Calculated properties

Task: estimate the PBEsol result for monoclinic BaBiO3 in C2/m (under biaxial strain of -2.4% in the (010) plane).
Answer: N(E) within ~0.2 eV of E_F 0.037 states/eV per atom, elastic strain energy 14.15 meV/atom and average in-plane stress (tensile positive) -5.736 GPa